Computed values

wurtzite ZnO(10-10) with 8.9 H/nm² adsorbed on the bare surface, 1.34 nm² surface cell by r2SCAN+rVV10 (remark: from a provisional projection) -> mean ICOHP of the intact O–Zn back bonds before modification, for surface O bonded to 1 H of the added atoms -2.56 eV, bond-averaged ICOHP for intact back bonds from surface O with 1 added H to neighboring Zn, after modification -1.60 eV